Interstitial Ru in α-Al2O3 [R-3c] (charge -2) was studied in DFT-r2SCAN (remark: such values missed their lab check), where its initial-state O 1s binding-energy shift from the perfect crystal (one atom 3.0 Å from the defect's centre, the lower in value of 2 sorts there) equals -1.43 eV, its initial-state O 1s binding-energy shift from the perfect crystal (one atom 3.0 Å from the defect's centre, the higher in value of 2 sorts there) equals -1.36 eV, its initial-state O 1s binding-energy shift from the perfect crystal (one atom 3.1 Å from the defect's centre, the 3rd highest in value of 3 sorts there) equals -1.68 eV, its initial-state O 1s binding-energy shift from the perfect crystal (one atom 3.1 Å from the defect's centre, the 2nd highest in value of 3 sorts there) equals -0.86 eV and its initial-state O 1s binding-energy shift from the perfect crystal (one atom 3.1 Å from the defect's centre, the highest in value of 3 sorts there) equals -0.69 eV.